Simulation summary

PbCu2CdTe3S [Cm]
functional: r2SCAN+rVV10, harmonic
lowest optical phonon at Γ (negative if imaginary) by r2SCAN: 43 cm⁻¹
highest phonon at Γ without the LO shift by r2SCAN: 275 cm⁻¹
lowest phonon among the waves that double the cell (negative if imaginary) by r2SCAN: 24 cm⁻¹
most imaginary phonon (negative, or 0 if there is none) by r2SCAN: 0 cm⁻¹
top of the phonon spectrum by r2SCAN: 283 cm⁻¹
mean phonon frequency by r2SCAN: 123 cm⁻¹

barium zirconium nitride (BaZrN₂) [P4/nmm, #129]
functional: BSE on r2SCAN
linear dichroism of the N K edge: 1.55 Mb
depth of the N K edge's first peak under the conduction band by the Bethe-Salpeter equation: -0.8 eV

chalcopyrite-type CuPN₂
functional: r2SCAN with independent particles and HSE06's gap, at long wavelengths
long-wave birefringence by independent particles: 0.021
long-wave refractive index by independent particles: 2.30

Gd2S3-type Sc₂O₃
functional: r2SCAN
density: 4.43 g/cm³
cohesive energy: 7.01 eV/atom
measured: Sc2O3 (Ia-3): cohesive energy = 7.07 eV per atom (heats of formation); Sc2O3 (cubic, Ia-3): density = 3.864 g/cm³ (298 K)

manganese vanadium oxide (Mn₂V₃O₈) [P31c, #159]
functional: r2SCAN+U
theoretical least direct gap: 0.76 eV

zinc oxide (ZnO) [P6₃mc, #186]
functional: r2SCAN
volume: 12 Å³/atom

MnNi3Ga [C2/c], (010) surface
functional: r2SCAN
surface energy: 2.0 J/m2

hafnium vanadium phosphide (HfVP) [Pnma, #62]
functional: HSE06, intrinsic part, bands filled at 300 K
spin Hall conductivity in HSE06: -931 ħ/e S/cm
spin Hall conductivity in HSE06 with the spin along its own flow: 169 ħ/e S/cm

Sc4NiIr2 [I4/mmm]
functional: r2SCAN
density: 8.23 g/cm³
energy above competing phases: 66 meV/atom
cohesive energy: 5.78 eV/atom
states at Fermi level: 0.55 per eV per atom

calcium dysprosium sulfide (CaDy₂S₄) [I4̄2d, #122]
functional: HSE06
formation energy: -2.3 eV/atom

cobalt chromium oxide (CoCrO₄) [Cmcm, #63]
functional: HSE06
highest vibration at Γ, without the longitudinal shift, in HSE06: 1024 cm⁻¹
scattering efficiency of the strongest Raman line above 50 cm⁻¹ in HSE06: 1289.9 10⁻⁹ per cm and steradian
scattering efficiency of all the Raman lines above 50 cm⁻¹, longitudinal ones aside, in HSE06: 4048.6 10⁻⁹ per cm and steradian
share of the strongest Raman line in the spectrum's area, in HSE06: 32 %

CrBiTeO₆ [P3̄1c, #163]
functional: r2SCAN
largest atomic moment: 2.39 μB
magnetisation: 0.00 T
lead of parallel spins over the best other order: -8 meV per magnetic atom

Ti₂Gd₂O₇ pyrochlore
functional: Meep, on r2SCAN with the gap of HSE06
wire-grid extinction ratio at 365 nm: 0.2 dB
wire-grid transmittance at 365 nm: 96 %

In₃SbTe₂ [Immm, #71]
functional: r2SCAN+rVV10
width of the hyperbolic range of photon energy: 0.00 eV
chroma C*: 6
lightness L*: 79.8
redness a*: -4
yellowness b*: -5
least plasma energy over polarisations: 5.50 eV

NiGaMo2O8 [P1]
functional: r2SCAN+U
magnetic moment: 0.0 μB/atom

scandium tantalum carbide (ScTa₂C₃) [Immm, #71]
functional: r2SCAN
density: 10.77 g/cm³
energy above competing phases: -10 meV/atom
cohesive energy: 7.93 eV/atom
states at Fermi level: 0.23 per eV per atom

neodymium copper gallium oxide (NdCu₃Ga₄O₁₂) [Im3̄, #204]
functional: Meep, on r2SCAN+U with the gap of HSE06
wire-grid extinction ratio at 248 nm: 13.2 dB
wire-grid transmittance at 248 nm: 50 %

Na2CoGeO4 [Pmn21]
functional: r2SCAN+U
formation energy: -1.8 eV/atom

SrZnBi2 [I4/mmm], (107) surface
functional: r2SCAN
surface energy: 0.5 J/m2

yttrium indium nitride (Y₇In₃N₂) [I4/mmm, #139]
functional: r2SCAN
density: 5.69 g/cm³
energy above competing phases: 35 meV/atom
cohesive energy: 4.85 eV/atom
states at Fermi level: 0.18 per eV per atom

zirconium nitride (Zr₂N) [P4₂/mnm, #136]
functional: r2SCAN
resistivity at 300 K of a square wire 8 nm wide in r2SCAN, with any correction for spin-orbit coupling: 22.3 μΩ cm
Drude lifetime of the electrons at 300 K in r2SCAN, with any correction for spin-orbit coupling: 11.3 fs
phonon-limited resistivity at 77 K by Ziman's formula in r2SCAN, with any correction for spin-orbit coupling: 2.68 μΩ cm
plasma energy in r2SCAN, with any correction for spin-orbit coupling: 3.98 eV
rise of the phonon-limited resistivity with temperature at 300 K in r2SCAN, with any correction for spin-orbit coupling: 0.420 % per K
ratio of the highest to the lowest resistivity by direction in r2SCAN, with any correction for spin-orbit coupling: 2.82

lanthanum iridium oxide (La₂IrO₆) [P2₁/c, #14]
functional: r2SCAN
largest atomic moment: 1.11 μB
magnetisation: 0.00 T
lead of parallel spins over the best other order: -21 meV per magnetic atom

SrGa2S4 [Cccm]
functional: HSE06
theoretical band gap: 3.9 eV
measured: SrGa2S4 (orthorhombic, Fddd): band gap = 4.4 eV

CsCl-type OsSi
functional: the Boltzmann equation for a metal (r2SCAN, scaled by Ziman's formula, with PBEsol's spin-orbit correction)
phonon-limited resistivity at 77 K by Ziman's formula in r2SCAN, with any correction for spin-orbit coupling: 1.11 μΩ cm